{"formula": "Cs₂FeF₅", "sg": "P4/mmm", "xc": "hybrid DFT (HSE06)", "highest zone-centre vibration of the computed cell [cm⁻¹]": 533.2, "largest spin moment on one atom [μB]": 4.231}
{"formula": "MgCdHgTe₃", "sg": "Imm2", "xc": "rMGGAC", "hole mass (harmonic mean over directions) [m_e]": 0.356}
{"formula": "K2HfI6", "sg": "R-3", "xc": "rVV10", "hole mass (harmonic mean over directions) [m_e]": 0.520, "shear modulus (Hill average) [GPa]": 2.53, "Young's modulus (Hill average) [GPa]": 7.20, "elastic constant C11 [GPa]": 22.01, "elastic constant C12 [GPa]": 13.15}
{"formula": "MnCo", "sg": "Pmmn", "case": "at the lattice parameters of MnIr", "xc": "optB88-vdW", "density of states within about 0.4 eV of the Fermi level [states/eV per atom]": 1.478, "spin polarisation near the Fermi level [%]": -20.24, "largest spin moment on one atom [μB]": 2.883}
{"formula": "MoSi2C3", "sg": "I-4m2", "xc": "DFT (r2SCAN)", "energy of formation [eV per atom]": 0.2}
{"formula": "Cs₂TlInBr₄", "sg": "P2/m", "xc": "DFT (LDA)", "calculated band gap [eV]": 2.2}
{"formula": "ordered In₀.₂₅Ga₀.₇₅P₀.₂₅Sb₀.₅As₀.₂₅", "sg": "Pmm2", "xc": "DFT-PBEsol", "volume [Å³ per atom]": 26}
{"formula": "Ga₆AlP₃Bi₄", "sg": "R3m", "xc": "PET-OMAD-S (machine-learned potential)", "shear modulus (Hill average) [GPa]": 22.13, "Young's modulus (Hill average) [GPa]": 58.05, "elastic constant C11 [GPa]": 80.06, "elastic constant C12 [GPa]": 35.34, "elastic constant C13 [GPa]": 33.02, "elastic constant C33 [GPa]": 101.2}
{"formula": "ZrSnO₄", "sg": "Cmmm", "xc": "PET-OMAD-S (machine-learned potential)", "mean lattice thermal conductivity at 300 K [W/(m K)]": 25.32, "mean lattice thermal conductivity at 300 K with a single isotope of each element [W/(m K)]": 26.01}
{"formula": "In₃BP₃Sb", "sg": "P3m1", "xc": "PET-OMAD-S (machine-learned potential)", "shear modulus (Hill average) [GPa]": 16.18, "Young's modulus (Hill average) [GPa]": 44.61, "elastic constant C11 [GPa]": 66.47, "elastic constant C12 [GPa]": 52.29, "elastic constant C13 [GPa]": 48.30, "elastic constant C33 [GPa]": 150.2}
{"formula": "BaCuAlSi₂", "sg": "I4̄m2", "case": "under uniaxial strain of +1.6% in the [001] direction, other dimensions fixed", "xc": "SG4", "density of states within about 0.2 eV of the Fermi level [states/eV per atom]": 0.263, "energy relative to the unstrained cell [meV/atom]": 2.032, "uniaxial stress, positive in tension [GPa]": 2.079}
{"formula": "ordered Cd₀.₂Zn₀.₈Se₀.₈Te₀.₂", "sg": "Imm2", "xc": "DFT-PBEsol", "volume [Å³ per atom]": 24}
{"formula": "LaMnSi₂", "sg": "Cmcm", "xc": "DFT (r2SCAN)", "remark": "without LO-TO splitting", "top optical phonon [cm⁻¹]": 363}
{"formula": "CdPbS₂", "sg": "P4/mmm", "xc": "DFT (LDA)", "density of states within about 0.2 eV of the Fermi level [states/eV per atom]": 0.162, "mean Fermi velocity [10⁵ m/s]": 6.096}
{"formula": "Ge4Sn2S4TeSe", "sg": "Cm", "case": "-0.5% biaxial strain in the (001) plane", "xc": "PET-MAD-S 1.6 (machine-learned potential)", "remark": "doubtful: it relaxed to a cell whose proportions differ from the given one's by over 8%", "lowest optical phonon at the zone centre (negative if imaginary) [cm⁻¹]": 45.39}
{"formula": "Sn₃STe₂", "sg": "Cm", "xc": "LC-ωPBE", "calculated band gap [eV]": 3.6}
{"formula": "AlPS₄", "sg": "I4̄", "xc": "DFT (r2SCAN)", "mean electron mass [electron masses]": 0.84}
{"formula": "SnPb3Te4", "sg": "Pm-3m", "xc": "PET-OMAD-S (machine-learned potential)", "transverse speed of sound in a polycrystal [km/s]": 1.629, "elastic Debye temperature [K]": 169.0}
{"formula": "Ca₃MgO₄", "sg": "Cmmm", "case": "-1.6% strain applied along the [001] axis", "xc": "MACE-MPA-0+D3(BJ) (machine-learned potential)", "energy relative to the unstrained cell [meV/atom]": 2.012, "uniaxial stress, positive in tension [GPa]": -3.225}
{"formula": "CuF3", "sg": "R-3c", "case": "+1.2% biaxial strain in the (10-10) plane", "xc": "DFT (r2SCAN)", "remark": "without LO-TO splitting", "top optical phonon [cm⁻¹]": 574}
{"formula": "BaSrScNbO₆", "sg": "Cm", "case": "+1% biaxial strain parallel to (001)", "xc": "DFT (r2SCAN)", "energy relative to the unstrained cell [meV/atom]": 2.577, "mean in-plane stress, positive in tension [GPa]": 3.014}
{"formula": "Ti₂Fe", "sg": "Cmcm", "xc": "DFT (r2SCAN)", "calculated band gap [eV]": 0.0}
{"formula": "InAl₃Ga₂N₆", "sg": "Cm", "case": "-3% biaxial strain parallel to (001)", "xc": "DFT-PBEsol", "remark": "without LO-TO splitting", "top optical phonon [cm⁻¹]": 786}
{"formula": "Ag₂CdSiSe₄", "sg": "I4̄2m", "case": "-0.5% strain applied along the [001] axis", "xc": "SevenNet-l3i5+D3(BJ) (machine-learned potential)", "remark": "without LO-TO splitting", "top optical phonon [cm⁻¹]": 408}
{"formula": "cubic double perovskite Sr₂AlTaO₆", "case": "P = 2 GPa", "xc": "hybrid DFT (HSE06)", "volume [Å³ per atom]": 12}
{"formula": "Ga₂Si₂O₇", "sg": "C2/m", "xc": "hybrid DFT (HSE06)", "density [g/cm³]": 4.473, "mean distance to the nearest neighbour [Å]": 1.673, "lattice constant a [Å]": 6.262, "lattice constant b [Å]": 8.087, "lattice constant c [Å]": 4.669, "β of the conventional cell [°]": 105.0}
{"formula": "AlAsTe₂", "sg": "R3m", "xc": "LAK", "calculated band gap [eV]": 0.0}
{"formula": "SnCGeSi₅", "sg": "Pmm2", "xc": "rev-vdW-DF2", "energy of formation [eV per atom]": 0.3}
{"formula": "HfCu₂Al", "sg": "P6₃/mmc", "case": "at the lattice parameters of TiCu₂Al", "xc": "r²SCAN+D3(BJ)-ATM", "density of states within about 0.2 eV of the Fermi level [states/eV per atom]": 0.266}
{"formula": "TeO3", "sg": "R-3c", "case": "+1.2% biaxial strain in the (0001) plane", "xc": "DFT (LDA)", "calculated smallest direct gap [eV]": 1.237}
{"formula": "TaAu", "sg": "Pmma", "xc": "DFT (r2SCAN)", "density of states within about 0.2 eV of the Fermi level [states/eV per atom]": 0.688, "mean Fermi velocity [10⁵ m/s]": 4.962, "Drude plasma energy (mean over directions) [eV]": 5.579, "resistivity times mean free path, ρλ (mean over directions) [10⁻¹⁶ Ω m²]": 9.017}
{"formula": "TiPtCu₄", "sg": "F4̄3m", "case": "[110]–[001] shear strain: +3%", "xc": "DFT-PBEsol", "remark": "without LO-TO splitting", "top optical phonon [cm⁻¹]": 395}